Calculated properties

With r2SCAN with HSE06 band edges, we obtain for interstitial H in delafossite CuRhO2 (space group R-3m) (in the growth that favours it most) a defect formation enthalpy with the Fermi energy at midgap of 1.59 eV.